First-principles data

Within GGA-PBEsol, Al in place of Sc at the Σ = 3 (112) symmetric tilt grain boundary (tilt axis [1-10]) in L1_2 Al3Sc (antisite atoms at a planar density of 1 per 1.64 nm²) (remark: not checked against measurements) is found to have a solute binding energy at the most stable site relative to a substitutional site in bulk Al3Sc, negative if bound of -1.68 eV. P substituting for Al at the coincidence interface of Al3Sc(111) with Ti(0001) (one solute atom per 0.87 nm², matched at 1:4 surface cells, rotated by 0°, Ti strained by -1.6% and -1.6%) was studied in r²SCAN (remark: not checked against measurements; an idealized interface, with no sites tried inside the Ti; a lower structure may exist; a lower, rearranged form isn't counted), where its solute binding energy at the most stable site relative to a substitutional site in bulk Al3Sc, negative if bound equals -1.00 eV. Al substituting for Sc at the coincidence interface of Al3Sc(111) with Ta-terminated WC-type TaN(0001) (one antisite atom per 0.87 nm², matched at 1:4 surface cells, rotated by 0°, TaN strained by -1.6% and -1.6%) was studied in RPBE (remark: not checked against measurements; an idealized interface, with no sites tried inside the TaN), where its solute binding energy at the most stable site relative to a substitutional site in bulk Al3Sc, negative if bound equals -0.71 eV. Within RPBE, Cu replacing Sc at the coincidence interface of Al3Sc(111) with O-terminated α-quartz SiO2(0001) (solute coverage 1 atom per 0.87 nm², 3:4 coincidence cell, 30° rotation, SiO2 strained 1.7% and 1.7%) (remark: not checked against measurements; an idealized interface, with no sites tried inside the SiO2; the partner has distorted; a lower structure may exist; the solute relaxes over 1 Å off that site) is found to have a solute binding energy at the most stable site relative to a substitutional site in bulk Al3Sc, negative if bound of -0.69 eV. Al substituting for Sc at the coincidence interface of Al3Sc(111) with Si-terminated 3C-SiC(111) (one antisite atom per 1.16 nm², matched at 4:13 surface cells, rotated by 13.9°, SiC strained by 4.1% and 4.1%) was studied in RPBE (remark: not checked against measurements; an idealized interface, with no sites tried inside the SiC), where its solute binding energy at the most stable site relative to a substitutional site in bulk Al3Sc, negative if bound equals -1.08 eV. Cu substituting for Sc at the coincidence interface of Al3Sc(111) with two sheets of graphene (solute coverage of one atom per 0.87 nm², surface unit cells matched 3:16, relative rotation 30°, 1.8% and 1.8% strain on graphene) was studied in rev-vdW-DF2 (remark: not checked against measurements; an idealized interface, with no sites tried inside the graphene), where its solute binding energy at the most stable site relative to a substitutional site in bulk Al3Sc, negative if bound equals -0.50 eV. Within r²SCAN, Si on the Al site at the coincidence interface between Al3Sc(111) and N-terminated TiN(111) (on the most strongly compressed Al site, 0.87 nm²/solute, 1:4 matched surface cells, rotated 0°, TiN strained by -3.4%/-3.4%) (remark: not checked against measurements; an idealized interface, with no sites tried inside the TiN) is found to have a segregation energy E_seg (zero: solute substituting in bulk Al3Sc, negative: bound) of 0.92 eV. Within r²SCAN, Si substituting for Sc at the coincidence interface of Al3Sc(111) with Ru(0001) (substituting on the most open Sc site, one solute atom per 0.87 nm², matched at 3:13 surface cells, rotated by 16.1°, Ru strained by 2.7% and 2.7%) (remark: not checked against measurements; an idealized interface, with no sites tried inside the Ru) is found to have a segregation energy E_seg (zero: solute substituting in bulk Al3Sc, negative: bound) of -0.40 eV. Sc substituting for Al at the metastable form of the coincidence interface of Al3Sc(111) with N-terminated wurtzite AlN(000-1) (1 antisite/1.16 nm², 4:13 surface-cell match, twist angle 13.9°, strain in AlN of 3.2% and 3.2%) was studied in RPBE (remark: not checked against measurements; an idealized interface, with no sites tried inside the AlN; the clean interface may be only metastable), where its solute binding energy at the most stable site relative to a substitutional site in bulk Al3Sc, negative if bound equals -1.74 eV.